SevenNet-0 (machine-learned potential) predicts that BrHOSr (space group P63mc) has a Hill shear modulus of 13.54 GPa, a modulus of elasticity (Hill average) of 35.55 GPa, an elastic constant C11 of 59.74 GPa, an elastic constant C12 of 24.47 GPa, an elastic constant C13 of 17.73 GPa and an elastic constant C33 of 48.39 GPa.
PBEsol predicts that a neutral O interstitial defect in Br4Cs3Rb (space group I4/mmm) (32-atom simulation cell, with respect to the elemental phases) has a formation energy E_f of 0.96 eV.
r²SCAN predicts that a neutral vanadium vacancy in FeMoV2 (space group P4/mmm) (32-atom simulation cell, with respect to the elemental phases) has a formation energy E_f of 3.50 eV.
BEEF-vdW gives Ca4CoNiO6 (space group C2/m) a computed band-gap energy of 0.00 eV.